DFT results

BaPbGa4O8 (Imm2) by a calculation of effective masses (r2SCAN on HSE06's structure, without spin-orbit coupling) → mean hole mass in r2SCAN 6.35 mₑ, density-of-states mass of the electrons 2.82 mₑ, electron mass in the lightest direction 1.25 mₑ, electron mass in the heaviest direction 3.12 mₑ, electrons' distance to the next band at their edge 1.33 eV, density-of-states mass of the holes 7.42 mₑ
WOBrCl (C2/m, #12) by r2SCAN+rVV10, from the optical spectrum → plasma energy of the free electrons 3.51 eV
Hf2Ta5Pd (P4/mmm) by anisotropic Eliashberg theory in PBEsol → superconducting temperature by anisotropic Eliashberg theory 4.7 K
RbLiPb2Te3 (R3m, #160), gap: own, wavelength: 589, thickness: 500 by r2SCAN+rVV10 with independent particles and r2SCAN+rVV10's gap → electronic permittivity by independent particles 10.78
Li2Mg2In (R3m, #160) by r2SCAN → net magnetic moment 0.0 μB/atom
ThIrP (P-6m2, #187) by r2SCAN → density 12.64 g/cm³, cohesive energy 6.86 eV/atom, states at Fermi level 0.491 per eV per atom
PdSe2 (P21/c, #14), temperature: 300 by Boltzmann equation in PET-MAD, on a structure that the potential relaxed and DFT didn't → share of the lattice thermal conductivity that is tunnelling between modes at 300 K by the Boltzmann equation in a learned potential 1 %, share of the heat-carrying phonons' scattering that is by four-phonon collisions at 300 K by the Boltzmann equation in a learned potential 10 %, free path beyond which half of the heat is carried at 300 K by the Boltzmann equation in a learned potential 53.3 nm
2H-ZnS by HSE06 → computed least direct gap 3.44 eV; vs experimental value: band gap = 3.91 eV (2H, 2 K, gap at Gamma)
HfTiSn (P63/mmc) by r2SCAN → spin polarisation of the current, negative for the minority spin 0.0 %, lowest plasma frequency of any direction 1.32 eV, highest plasma frequency of any direction 2.05 eV, resistivity times mean free path 64.5 10⁻¹⁶ Ω m², resistivity times mean free path, along the best axis 42.0 10⁻¹⁶ Ω m², resistivity times mean free path, along the worst axis 88.1 10⁻¹⁶ Ω m²
Li3H(OH)2 (P21/m, #11) by r2SCAN+D4, averaged at 300 K → mean hole mass 6.91 mₑ
Ca2YbAl2H2 (I4/mmm, #139) by PBE → net magnetic moment 0.0 μB/atom
ScAlC (Cmcm, #63) by phonons alone in r2SCAN, at 300 K → mean free path of electrons at 300 K 22.6 nm